| compound | symmetry | case | functional | remark | ³¹P principal hyperfine coupling constant (smallest in magnitude) [MHz] | ³¹P A-tensor principal component of second-largest magnitude [MHz] | largest-magnitude principal value of the ³¹P hyperfine tensor [MHz] |
|---|---|---|---|---|---|---|---|
| alpha-quartz SiO2 | #154 | P-Zr pair (PSi–ZrSi), charge 0, spin 1/2, about C1 symmetry, nucleus: P with 4 O at 1.58 to 1.73 Å, part of the defect and with the most spin | HSE06 hybrid DFT | this charge is never the stable one; the isotropic part lacks core polarization | 3171 | 3206 | 3638 |
| zinc-blende InP | F-43m | C on P's site next to Cd on In's site, charge -1, spin 1/2, about C3v symmetry, nucleus: P with 3 In at 2.53 to 2.55 Å and 1 Cd at 2.56 Å, 4.3 Å from the atom with the most spin, mean of 3 alike | HSE06 hybrid DFT | the isotropic part lacks core polarization | 1.18 | 2.33 | 28.2 |